Computed values

When purple plague (AuAl2) (-1.6% uniaxial deformation along [001]) is calculated with PET-OMat-S (machine-learned potential), the lowest ω_opt(Γ) (< 0 if imaginary) is 198.2 cm-1.
We ran MACE-MPA-0 (machine-learned potential) on NbTi2O6 (space group C222) and found that its lowest ω_opt(Γ) (< 0 if imaginary) is 22.63 cm-1.
We ran PET-MAD-S 1.6 (machine-learned potential) on B2AlP2As (space group P3m1) (-1.2% uniaxial deformation along [0001]) and found that its lowest ω_opt(Γ) (< 0 if imaginary) is 107.7 cm-1.
When H2NiO2 (space group P-3m1) is calculated with vdW-DF-C09, the lowest ω_opt(Γ) (< 0 if imaginary) is 332.5 cm-1.
When TaMoN2 (space group P-3m1) is calculated with PBE, the lowest ω_opt(Γ) (< 0 if imaginary) is 162.6 cm-1.
When SnGeSe2 (space group R3m) is calculated with PBE, the lowest ω_opt(Γ) (< 0 if imaginary) is 56.23 cm-1.
We ran LDA on luzonite-type AlGa3As4 and found that its lowest ω_opt(Γ) (< 0 if imaginary) is 69.45 cm-1.
When wurtzite gallium arsenide (space group P6_3mc) (+1.2% (0001) biaxial strain) is calculated with PBE, the lowest ω_opt(Γ) (< 0 if imaginary) is 55.69 cm-1.
We ran LDA on Al2CS (space group R3m) (-1% uniaxial deformation along [11-20]) and found that its lowest ω_opt(Γ) (< 0 if imaginary) is 141.5 cm-1.
We ran r2SCAN on GaBP2 (space group P-4m2) (on the lattice of AlBP2) and found that its lowest ω_opt(Γ) (< 0 if imaginary) is 186.8 cm-1.
When Cs2HgSe2 (space group Pbam) is calculated with PBEsol, the lowest ω_opt(Γ) (< 0 if imaginary) is 27.66 cm-1, the average electronic part of the relative permittivity is 4.284 and the polarization-averaged long-wavelength refractive index is 2.070.
When Ga2S2Se (space group Imm2) (+2.4% (100) biaxial strain) is calculated with PBE, the lowest ω_opt(Γ) (< 0 if imaginary) is 43.72 cm-1.
When CaCO3 (R-3c) is measured, the electronic permittivity is 2.182 (calcite, along c, extrapolated from visible refractive index, refractive index dispersion), the refractive index is 1.601 (calcite, single crystal, at 589 nm, mean of the principal indices) and the size of the birefringence is 0.172 (calcite, optically negative). When calcite calcium carbonate is calculated with PBE, the lowest ω_opt(Γ) (< 0 if imaginary) is 110.6 cm-1, the average electronic part of the relative permittivity is 2.719, the polarization-averaged long-wavelength refractive index is 1.649 and the optical anisotropy Δn (n_e − n_o) is -0.188.
When calcium fluoride (CaF2) (space group Fm-3m) (-1% uniaxial deformation along [001]) is calculated with PBE, the lowest ω_opt(Γ) (< 0 if imaginary) is 237.0 cm-1.
When In2NSb (space group P3m1) is calculated with PBEsol, the lowest ω_opt(Γ) (< 0 if imaginary) is 33.35 cm-1.
We ran LDA on Au3AsS3 (space group R3c) and found that its lowest ω_opt(Γ) (< 0 if imaginary) is 33.12 cm-1.
When R8 silicon (space group R-3) (+2% (0001) biaxial strain, out-of-plane dimension fixed) is calculated with PET-MAD-S 1.6 (machine-learned potential), the lowest ω_opt(Γ) (< 0 if imaginary) is 151.6 cm-1.
We ran MACE-MPA-0 (machine-learned potential) on SbPbPO6 (space group P312) and found that its lowest ω_opt(Γ) (< 0 if imaginary) is 72.70 cm-1.
We ran CHGNet 0.3.0 (machine-learned potential) on an atomically thin sheet of tungsten ditelluride (WTe2) (uniaxially strained in-plane by +1.6%, normal to a shortest lattice vector) and found that its lowest ω_opt(Γ) (< 0 if imaginary) is 83.01 cm-1.
We ran PET-OMAD-S (machine-learned potential) on V2CSi (space group R-3m) and found that its lowest ω_opt(Γ) (< 0 if imaginary) is 159.2 cm-1.
When rhombohedral Ni3Se2 (space group R32) (-0.5% biaxial strain in the (0001) plane) is calculated with PBEsol, the lowest ω_opt(Γ) (< 0 if imaginary) is 158.6 cm-1.
We ran PBEsol+D3(BJ) on Cd2AsCl (space group P3m1) and found that its lowest ω_opt(Γ) (< 0 if imaginary) is 24.02 cm-1.
We ran PBEsol on PdNiSn2 (space group P-3m1) and found that its lowest ω_opt(Γ) (< 0 if imaginary) is 136.0 cm-1.
We ran PET-MAD-S 1.6 (machine-learned potential) on lithium chloride (LiCl) (space group P6_3mc) ([0001]–[11-20] shear strain: +3%) and found that its lowest ω_opt(Γ) (< 0 if imaginary) is 67.77 cm-1.
We ran MACE-MPA-0 (machine-learned potential) on NiAs-type CrSb (space group P63/mmc) (at 10 GPa) and found that its lowest ω_opt(Γ) (< 0 if imaginary) is 149.6 cm-1.
We ran rigid-ion Morse (force field) on MgSiO3 (space group R32) and found that its lowest ω_opt(Γ) (< 0 if imaginary) is 177.8 cm-1.
We ran PBE on alpha-zirconium (space group P6_3/mmc) (+3% (10-10) biaxial strain, out-of-plane dimension fixed) and found that its lowest ω_opt(Γ) (< 0 if imaginary) is 75.91 cm-1.
When Cd3Se2Te (space group Cmc2_1) (-1.2% uniaxial deformation along [100]) is calculated with PBEsol, the lowest ω_opt(Γ) (< 0 if imaginary) is 30.35 cm-1.
We ran PET-OMat-S (machine-learned potential) on LiLu4ScS8 (space group F-43m) and found that its lowest ω_opt(Γ) (< 0 if imaginary) is 48.18 cm-1.
When rhombohedral Bi2Se3 (space group R-3m) (at 3 GPa) is calculated with PBE+D3, the lowest ω_opt(Γ) (< 0 if imaginary) is 50.73 cm-1.
We ran PET-MAD-S 1.6 (machine-learned potential) on AgCuIn4 (space group I422) (+3% uniaxial deformation along [001]) and found that its lowest ω_opt(Γ) (< 0 if imaginary) is 51.66 cm-1.
When wurtzite SiGe (space group P6_3mc) (-2.4% uniaxial deformation along [0001]) is calculated with LDA, the lowest ω_opt(Γ) (< 0 if imaginary) is 63.93 cm-1.